Computed values

At the harmonic transition-state theory on RPBE//rev-vdW-DF2 level, the reaction Ru(dmbd)(CO)3* → Ru(dmbd)(CO)2* + CO* on Ru(0001) precovered with 1.3 dmbd per nm² (1.59 nm² cell, dmbd: 2,3-dimethylbutadiene) (remark: a ligand is bound by another atom than usual; may be too fast, as any rise to the separated fragments isn't counted) shows a log10 of the forward rate constant in s⁻¹ (200 °C) of 13.0, a log10 of the forward rate constant in s⁻¹ (300 °C) of 13.1 and a log10 of the forward rate constant in s⁻¹ (400 °C) of 13.1.

At the LAK level, Ti on Hf's site in a stack of monoclinic HfO2(001) between Ti3AlC(001) electrodes (3.0 Å from the electrode's outer plane at interface 1, at a site bonded to 6 O, 7.5×10¹³ per cm²) (remark: one site in one model) shows a number of Bader electrons that the electrode gains from the defect of -0.25 and a Bader charge of the Ti atom of 1.99 e.